First-principles data

1. intermetallic Sr2Pt2Cu [Immm]: phonons alone in r²SCAN, at 300 K electronic mean free path ℓ at T = 300 K calculated with r²SCAN 17.4 nm
2. B2C3Th3 [P2/m]: phonons alone in r²SCAN, at 300 K electronic mean free path ℓ at T = 300 K calculated with r²SCAN 4.6 nm